According to scalar-relativistic ωB97M-V, a homonuclear pair of neutral lutetium atoms in isolation (lowest electronic state found, relative to the separated-atom limit) (remark: not checked against measurements) has an interaction energy at a separation of 1.5 Å of 27.37 eV, an interaction energy at a separation of 1.6 Å of 18.41 eV, an interaction energy at a separation of 1.8 Å of 8.371 eV, an interaction energy at a separation of 2 Å of 3.836 eV, an interaction energy at a separation of 2.2 Å of 1.586 eV and an interaction energy at a separation of 2.4 Å of 0.501 eV.